orthorhombic magnesium carbodiimide (space group Pnma) by HSE06 -> computed lowest direct band-gap energy E<sub>dir</sub> 5.722 eV
rhombohedral KCa<sub>2</sub>InBr<sub>6</sub> (space group R3), cell parameters taken from KSr<sub>2</sub>InBr<sub>6</sub> by HSE06 -> computed lowest direct band-gap energy E<sub>dir</sub> 4.675 eV